Simulation summary

- Ni3Sb (Cmcm): DFT (r2SCAN) mass density 9.31 g/cm³, decomposition energy (negative if stable) 69 meV/atom, cohesive energy per atom 4.18 eV atom⁻¹, total DOS at the Fermi energy 0.78 per eV per atom
- MAB phase Mo2AlB2 (Cmmm): DFT (r2SCAN) mass density 7.23 g/cm³, cohesive energy per atom 5.91 eV atom⁻¹, total DOS at the Fermi energy 0.372 per eV per atom
- S1 Sr3 Te2 (P-3m1): r2SCAN+rVV10 mass density 4.54 g/cm³, decomposition energy (negative if stable) 37 meV/atom, cohesive energy per atom 4.47 eV atom⁻¹
- C2 Ge2 V3 (R-3m): DFT (r2SCAN) mass density 6.55 g/cm³, decomposition energy (negative if stable) 101 meV/atom, cohesive energy per atom 5.66 eV atom⁻¹, total DOS at the Fermi energy 0.50 per eV per atom